## B4PAsSb2 in No. 121, -1.5% biaxial strain in the (001) plane
LDA results
E(ε) − E(0): 6.019 meV/atom
direction-averaged in-plane stress σip (positive for tension): -4.376 GPa

## YScAl2N4 in No. 12, +4.5% biaxial strain in the (001) plane
PET-OMat-S+D3(BJ) (machine-learned potential) results
E(ε) − E(0): 37.36 meV/atom
direction-averaged in-plane stress σip (positive for tension): 11.88 GPa